Simulation summary

Mo₃Ta₄Te₁₄ [P-62c, #190] was studied in r2SCAN+rVV10, where its bulk modulus K equals 34 GPa.

AlCMo₂ MAX phase was studied in DFT (r2SCAN), where its bulk modulus K equals 209 GPa.

Lu₂O₂Te [Amm2, #38] was studied in DFT (r2SCAN), where its bulk modulus K equals 93 GPa.

Within DFT (r2SCAN), Ba2Nb2TeO10 [Pbca] is found to have a bulk modulus K of 82 GPa.